Computed values

crystal, space group, method, remark, highest-frequency Γ mode without LO–TO splitting [cm-1]
tetragonal NaAcPH, No. 129, GGA-PBEsol, without LO-TO splitting, 972